First-principles data

Crystal, Space group, Case, Method, Result
tetragonal Pt4Si5, No. 139, -, optPBE-vdW, density of states within about 0.2 eV of the Fermi energy 0.495 states/eV per atom
trigonal MoCl6, No. 162, -, PET-OMat-S+D3(BJ) (machine-learned potential), V/N 25.1 Å³ per atom
KCu4S3, P4/mmm, -1% biaxial strain in the (001) plane, PBEsol, V/N 16.6 Å³ per atom
rhombohedral Ag3Ni3Al, No. 160, -, vdW-DF2, magnetic moment 0.03 Bohr magnetons per atom
Sr4In2Hg6Sn3Ge5, Fmm2, -, HISS, calculated E_gap 0.00 eV
hexagonal WSSe, No. 187, -1% isotropic strain within the (0001) plane, rev-vdW-DF2, V/N 18.9 Å³ per atom
monoclinic AgCd2GaO4, No. 5, -, MACE-MPA-0 (machine-learned potential), V/N 15.6 Å³ per atom
orthorhombic InCuGeS3, No. 40, -, PET-OMat-S (machine-learned potential), V/N 20.3 Å³ per atom